Within rVV10, a tungsten-on-niobium substitution in NbCo3 in No. 194 (1 in 6) (remark: doubtful: it includes the strain energy of another functional's geometry) is found to have a substitution energy of 0.28 eV.
A 2D sheet of ordered Cd0.5Zn0.5Cl2 in No. 12 (3 layers) was studied in HSE06@PBE, where its calculated min. direct gap equals 5.153 eV.
the Ba4HgCdSn2 (10-10) surface in No. 166 (8.7 Å film) was studied in PBEsol (remark: doubtful: it includes the strain energy of another functional's geometry), where its surface energy equals 0.58 J m-2.
the WSiC2 (11-20) surface in No. 160 (7.8 Å film) was studied in PBE, where its surface energy equals 1.91 J m-2.
A sulfur-on-nitrogen substitution (site 3 of 4) in alpha-Si3N4 (1 in 16) was studied in SCAN, where its total spin moment per cell equals 1 μ_B and its largest on-site spin moment equals 0.190 μ_B.
A 2D sheet of TiPt2S2Se4 in No. 8 (1 layer) was studied in r2SCAN+D3(BJ), where its hole effective mass mh* harmonically averaged over directions equals 0.337 m₀.
Within PBE, the TiMoSi4 (110) surface in No. 22 (8.2 Å film) is found to have a density of states N(E) averaged over approximately EF ± 0.2 eV of 0.521 states/eV per atom.
PtSTe in No. 156 was studied in LDA (remark: doubtful: it includes the strain energy of another functional's geometry), where its E_f equals -0.38 eV per atom.